DFT results

Calculations on rhombohedral SmBN2 (R-3c, no. 167) with DFT-HSE06 (remark: 4f levels left out) yield a theoretical bandgap energy of 3.35 eV.
With DFT-r2SCAN, we obtain for cubic NbSc3C3 (Pm-3m, no. 221) a theoretical bandgap energy of 0.00 eV.
Calculations on monoclinic AsSe2 (P21/c, no. 14) with DFT-HSE06 yield a theoretical bandgap energy of 1.74 eV.
Calculations on orthorhombic SnBeAs2 (Pna21, no. 33) with DFT-HSE06 yield a theoretical bandgap energy of 1.06 eV.
Calculations on cubic InBa2SbO6 (Fm-3m, no. 225) with DFT-HSE06 yield a theoretical bandgap energy of 2.59 eV.
Calculations on hexagonal Th2SiC (P63/mmc, no. 194) with DFT-HSE06 yield a theoretical bandgap energy of 0.00 eV.
Calculations on orthorhombic HgSrS2 (Pnnm, no. 58) with DFT-HSE06 yield a theoretical bandgap energy of 3.54 eV.
Calculations on Ca2TaSbO7 (C2/m) with DFT-HSE06 yield a theoretical bandgap energy of 3.00 eV.
With DFT-HSE06, we obtain for orthorhombic SrBaSiO4 (Pnma, no. 62) a theoretical bandgap energy of 5.05 eV.
Calculations on CaSn3O7 (P-1) with DFT-HSE06 yield a theoretical bandgap energy of 2.99 eV.
With DFT-HSE06, we obtain for orthorhombic W2Zr5Ba8O24 (Cmmm, no. 65) a theoretical bandgap energy of 3.89 eV.
Calculations on orthorhombic Sn8ZnSrBa6O24 (Amm2, no. 38) with r²SCANh yield a theoretical bandgap energy of 2.60 eV.